DFT results

compound & space group & method & hole self-trapping energy from the ab initio polaron equations [eV] & hole polaron level above the valence band maximum (polaron equations) [eV] & hole polaron radius r_rms [Å] & maximum ionic displacement upon hole self-trapping [Å] & self-trapping energy of the electron polaron obtained by solving the polaron equations [eV] & depth of the electron polaron eigenvalue below the CBM from the polaron equations [eV] \\
\hline
Ba2AlPaO6 & Fm-3m & DFT-PBEsol & 0.31 & 0.83 & 3.5 & 0.06 & 0.85 & 1.73 \\